Computed values

r2SCAN+U gives FeMgGe2O6 (C2/c) an atomic volume of 11.2 Å^3/atom. r2SCAN+rVV10 gives MnN2S2 (P-1) an atomic volume of 18.6 Å^3/atom.